Formula	Symmetry	Case	Functional	Result
Hf₃TiS₄Se₄	P3̄m1	+1% equibiaxial strain in (0001)	rev-vdW-DF2	calculated VBM–CBM gap 0.00 eV
SrCaFeN₂	C2/m	uniaxial strain ε = -0.75% along [100]	DFT-PBEsol	average volume per atom 16.9 Å³/atom
Pd₄SiGe₃	Pmm2	-	DFT-r2SCAN	D_calc 7.004 g/cm3; ⟨dNN⟩ 2.445 Å; lattice parameter a 2.847 Å; unit cell dimension b 3.893 Å; cell parameter along the c axis 14.37 Å; mean bond length between the Pd site and its 4 nearest neighbours 2.542 Å
ZrTi₂Pt	Ama2	-	DFT-r2SCAN	D_calc 9.161 g/cm3; ⟨dNN⟩ 2.641 Å; lattice parameter a 5.169 Å; unit cell dimension b 7.337 Å; cell parameter along the c axis 7.305 Å; mean bond length between the Zr site and its 14 nearest neighbours 3.016 Å